BLYP+D3(BJ) run on monoclinic ordered Mg₀.₂Cd₀.₂Hg₀.₆Te (Cm), As on the Te site (next to 3 Cd and 1 Hg), 1 in 15 finished: substitution energy = 1.01 eV
HSE run on monoclinic Mn₂Fe₄PdNi₅ intermetallic (P2/m), Co on the Mn site, 1 in 4 (remark: doubtful: it includes the strain energy of another functional's geometry) finished: substitution energy = -1.01 eV
HSE run on orthorhombic titanium platinum silicide Ti₃Pt₂Si₃ (Cmcm), Nb on the Ti site (15-fold site), 1 in 18 finished: substitution energy = 0.21 eV
GGA-PBEsol run on orthorhombic Ca₅SbP₂ (Fmmm), Se on the P site, 1 in 8 finished: substitution energy = -0.88 eV
PET-MAD-S 1.6 (machine-learned potential) run on γ-titanium aluminide (P4/mmm), Hf on the Ti site, 1 in 16 finished: substitution energy = 0.27 eV
PET-MAD-S 1.6 (machine-learned potential) run on cubic MgZrRhIn intermetallic (F4̄3m), Hf on the Zr site, 1 in 16 finished: substitution energy = 0.26 eV
HSE run on V3Mo3B4 (C2), Zr substituting for V (12-fold site), 1 in 9 (remark: doubtful: it includes the strain energy of another functional's geometry) finished: substitution energy = 1.86 eV
MACE-MPA-0 (machine-learned potential) run on monoclinic ordered Hg₀.₅Zn₀.₅Te (P2), Cd on the Zn site (site 2 of 2), 1 in 6 finished: substitution energy = 0.01 eV